[a mean-field microkinetic model on RPBE//rev-vdW-DF2 (worse than guessing on published processes)] thermal ALD of Co on Co(0001) from Co(tmeda)Cl₂, then HCOOH, doses: 10 Pa for 2 s then 100 Pa for 10 s, with 5 s purges, tmeda: tetramethylethylenediamine (remark: this model missed its lab check; the model has no sink for the precursor's carbon, so any that stays limits growth; no growth of Co; that may be false, as this functional puts deposition too far uphill): net Co growth per cycle (100 °C) = 0.00 atoms/nm², net Co growth per cycle (200 °C) = 0.00 atoms/nm², net Co growth per cycle (300 °C) = 0.00 atoms/nm², net Co growth per cycle (400 °C) = 0.00 atoms/nm²
[r2SCAN+rVV10] ZrF₄ (β polymorph), (100) surface, ligand transfer F* + GaCl3 → Cl* + GaFCl2, which hands Cl to a top Zr atom (originally bonded to 6 F), periodic surface cell, 1.54 nm² in area (remark: not checked against measurements): adsorption energy before reaction (negative if bound) = -1.31 eV, reaction energy (from the separated reactants to the separated products) = 0.61 eV, reaction energy (from the separated reactants to the adsorbed products, before desorption) = -0.95 eV, desorption energy of the gaseous product = 1.55 eV
[LC-ωPBE-D3(BJ)/SMD//B3LYP-D4] Ti–O cleavage reaction Ti(OSiH₃)₂(OH)–OSiH₃ + H₂O₂ in water (titanium silicate cluster model, O–O bond unbroken), with 3 extra explicit water molecules and 1 M etchant, route where the new group first attaches to the metal (remark: this method missed its lab check; includes the metal's uptake of water; the metal may hold too few waters; forms with a further bridge, which can be much lower, were left out): Gibbs energy of the reactant complex relative to the separated reactants (25 °C) = 20.8 kJ/mol, Gibbs energy of the first transition state relative to the separated reactants (Ti-O forms, 25 °C) = 37.9 kJ/mol, Gibbs energy of the first intermediate relative to the separated reactants (with the bond whole and a new group other than water on the metal, 25 °C) = 29.4 kJ/mol, Gibbs energy of the second transition state relative to the separated reactants (3 H transfers, 25 °C) = 46.7 kJ/mol, Gibbs energy of the second intermediate relative to the separated reactants (with the bond whole and a new group other than water on the metal, 25 °C) = 5.7 kJ/mol, Gibbs energy of the third transition state relative to the separated reactants (2 H transfers, 25 °C) = 14.4 kJ/mol
[r2SCAN+rVV10//rev-vdW-DF2] reaction Ru(C6H6)(chd)* → Ru(chd)* + C6H6* on Ru(10-11), chd: 1,3-cyclohexadiene (remark: this method puts whole depositions too far uphill; an adsorbate's ring lies on the surface, and has nearly left its metal): reaction energy (each species adsorbed separately) = -3.58 eV
[DD-RSH-CAM] BiSbTe3 in P2/m, Ge on Bi's site, an ordered alloy: distance from the Ge atom to its nearest neighbour, Te (charge -1) = 2.87 Å, displacement of the Ge atom from the lattice site (charge -1) = 0.02 Å
[rev-vdW-DF2] an adlayer of NO on Al/Cu-terminated η2-CuAl(001) (axes b < c < a), 1.23 nm² cell (remark: not checked against measurements; the surface itself rearranges; at best metastable in rev-vdW-DF2): mean adsorption energy per adsorbate (negative if bound) (5.7 per nm²) = -2.63 eV
[r²SCAN] amorphous In-Ga oxide (In:Ga = 1:2), Ga atom (bonded to 4 O; 3.63 Å from the defect) at an O vacancy (charge +2; the missing O was bonded to 2 Ga; nearest metals Ga at 2.2 Å, Ga at 2.7 Å, Ga at 2.9 Å, In at 3.4 Å and In at 3.5 Å) (remark: such values missed their lab check; a learned potential made the glass): quadrupole coupling C_Q of ⁷¹Ga = 21.2 MHz, field-gradient asymmetry η = 0.52
[DD-PBE0 on HSE06 geometries] monoclinic HfO₂, point defect Ca_Hf, charge -1, spin 1/2, about C1 symmetry, nucleus: O with 2 Hf at 1.96 to 2.04 Å and 1 Ca at 2.20 Å, 2.93 Å from the atom with the most spin (remark: this charge is never the stable one): isotropic ¹⁷O hyperfine coupling a = -3.69 MHz, axial ¹⁷O hyperfine coupling b (A∥ = a + 2b) = -3.26 MHz, quadrupole coupling eQVzz/h of ¹⁷O = 1.63 MHz, net spin on the atom (in its Voronoi cell) = 0.018 electrons
[HSE06] H-decorated O vacancy near the interface of amorphous La₂O₃ on amorphous SiO₂, 0.5 Å into the a-La₂O₃ from interface 1 (remark: one site in one model; not checked against measurements): passivation reaction energy (negative if exothermic) exchanging atoms with H2 molecules (Fermi level at mid-gap of amorphous La2O3) = -1.33 eV
[r²SCAN] lithium and scandium co-doped ZnO, rocksalt phase, at 16.7% and 16.7% of the cation sites, respectively, zero pressure, one Zn₃₂Li₈Sc₈O₄₈ SQS (remark: the same calculation in HSE06 missed its lab check): calculated band gap (counting any defect levels) = 2.55 eV
[DD-PBE0 on HSE06 geometries] hafnon (HfSiO₄), vanadium replacing hafnium, charge 0, spin 1/2, about D2d symmetry, nucleus: V with 8 O at 2.05 to 2.17 Å, part of the defect and with the most spin (remark: transition-metal guests' couplings missed their lab check; the orbital term is left out, and may be large): isotropic ⁵¹V hyperfine coupling a = -152 MHz, axial ⁵¹V hyperfine coupling b (A∥ = a + 2b) = -112 MHz
[HSE06 at r2SCAN's lattice] ZB GaAs, Cu_Ga–Si_Ga center, charge -1, Cs symmetry, local vibrational mode: the 2nd highest of 3: harmonic wavenumber (64-site cell, one k-point) = 375 cm-1
[r²SCAN] diamond (C), point defect Nᵢ, total magnetic moment 0 μB for q = +1 and 1 μB for q = 0 (remark: such barriers missed their lab check, and real ones can be far lower): classical capture barrier from the configuration-coordinate curves (hole capture at charge 0) = 0.15 eV, Marcus capture barrier (hole capture at charge 0) = 0.02 eV
[LAK on r2SCAN geometries] amorphous In-Ga-Zn oxide (In:Ga:Zn = 3:2:1), In atom (bonded to 6 O; 3.25 Å from the defect) at interstitial H (charge -1; as a hydroxyl; nearest metals Ga at 2.3 Å, Ga at 2.5 Å, In at 2.6 Å, In at 3.1 Å and In at 3.2 Å) (remark: such values missed their lab check, which had only other elements; a learned potential made the glass; metals trap two of the electrons, and in HSE06 such forms are almost never as stable as charge +1; includes a lasting rearrangement of the glass): quadrupole coupling C_Q of ¹¹⁵In = 248 MHz
[HSE06 on r2SCAN geometries] amorphous In-Ga-Zn oxide (In:Ga:Zn = 2:3:1), H atom (neighbours Ga at 1.67 Å (which has 3 O), Zn at 1.69 Å (3 O); nearest O at 2.55 and 2.55 Å) at interstitial H (charge -1; as H on metal; nearest metals Ga at 1.7 Å, Zn at 1.7 Å, Ga at 2.5 Å, In at 3.5 Å and In at 3.6 Å) (remark: such values missed their lab check, which had only other elements; a learned potential made the glass; usually not the lowest form at this charge; includes a lasting rearrangement of the glass): quadrupole coupling C_Q of ²H = 0.083 MHz, field-gradient asymmetry η = 0.27
[r²SCAN] Ta₅N₆ in P6₃/mcm, interstitial fluorine diffusion, highest-lying saddle-point configuration for fluorine migration in the [001] direction, with 3 Ta and 6 N beside the migrating atom (remark: the real crystal is probably full of vacancies, unlike this ideal one): vibrational energy ħω of F in the fixed host (lower of two modes across the path) = 98 meV, vibrational energy ħω of F in the fixed host (higher of two modes across the path) = 98 meV
[TASK] F interstitial near the amorphous Al₂O₃/amorphous InGaZnO₄ interface, d = 6.3 Å into a-InGaZnO₄ (interface 2), coordination 2 In for charge +1 and 2 In + 1 Zn for charge -1 (remark: one site in one model; a metastable level in HSE06; involves a charge at which the stack's own anions bond to each other; the same calculation in HSE06 missed its lab check): transition level above valence band of amorphous InGaZnO4 (+1/0) = 0.75 eV
[HSE06] H interstitial near the interface of fully strained In₀.₅Ga₀.₅P on GaAs(001), 4.2 Å deep in GaAs (interface 1), coordination 1 As + 1 Ga in charge state +1, 1 Ga in charge state -1 (remark: one site in one model; a metastable level; this method missed its lab check): transition level above valence band of In0.5Ga0.5P (0/-1) = 0.76 eV, transition level below conduction band of In0.5Ga0.5P (0/-1) = 1.00 eV
[PBEsol on HSE06 geometries] wurtzite ZnO in P63mc, Pt on Zn's site, charge -1, spin 1/2, about Cs symmetry, nucleus: O with 4 Zn at 1.96 to 1.99 Å, 3.09 Å from the atom with the most spin: isotropic ¹⁷O hyperfine coupling a = -46.7 MHz, axial ¹⁷O hyperfine coupling b (A∥ = a + 2b) = -7.00 MHz, quadrupole coupling eQVzz/h of ¹⁷O = 0.57 MHz, net spin on the atom (in its Voronoi cell) = 0.052 electrons
[HSE06] wurtzite AlN in P63mc, Be on Al's site next to Mg on Al's site, charge 0, spin 1, about C1 symmetry, nucleus: Al with 4 N at 1.83 to 1.89 Å, 1.89 Å from the atom with the most spin (remark: the isotropic part lacks core polarization): principal ²⁷Al hyperfine value (smallest in size) = -12.6 MHz, principal ²⁷Al hyperfine value (middle in size) = -13.6 MHz, principal ²⁷Al hyperfine value (largest in size) = -13.8 MHz
[r2SCAN+rVV10 on rev-vdW-DF2 geometries] clean Ag(111), ordered monolayer of the sulfonic acid C4H10O3S (R-SO3H → RSO3* + ½ H2, R = butyl), coverage 3.47 molecules nm⁻², 1 per surface cell (remark: not checked against measurements): reaction energy per molecule (from the uncoated surface and the gas, negative if favourable) = -1.37 eV, work function of the uncoated surface = 4.57 eV
[PBEsol on r2SCAN geometries] H-free amorphous silicon oxycarbide (9% C) with one extra Sn atom, q = 0, ensemble mean over amorphous models, lowest-energy site in each (remark: not checked against measurements; the glass is a bond-switching model): solution energy (against bulk Sn) = 1.26 eV, solution energy (against a free Sn atom) = -2.31 eV
[HSE06-D3(BJ)//r2SCAN+rVV10 with a CCSD(T) cluster correction] OH-terminated α-cristobalite SiO₂(101) with 4.9 OH nm⁻² as single silanols, reaction O-GaEt2* + N2O → O-GaEt(OEt)* + N2 (oxidant's insertion; following O-H* + GaEt3 → O-GaEt2* + C2H6; the grafted Ga is bonded to one O and one OH of the surface), simulation box cross-sectional area: 1.63 nm2 (remark: not checked against measurements): adsorption energy before reaction (negative if bound) = -0.26 eV, reaction energy (from the separated reactants to the separated products) = -3.76 eV, reaction energy (from the separated reactants to the adsorbed products, before desorption) = -3.90 eV, desorption energy of the gaseous product = 0.14 eV
[r2SCAN-D4//rev-vdW-DF2] solid Ru(C11H19Si)2 (C11H19Si has SMILES CC1(C)C=C[C-]([Si](C)(C)C)C=C1), molecular crystal, SG P21/c, 8 f.u./primitive cell, hypothetical packing modeled on the Fe analog (remark: the same calculation in rev-vdW-DF2 missed its lab check on differences between like compounds): static sublimation energy (no vibrations) = 100.0 kJ/mol, sublimation enthalpy at 298 K (estimated as the static energy minus 2RT) = 95.1 kJ/mol, D4 dispersion part of the static sublimation energy = 83.8 kJ/mol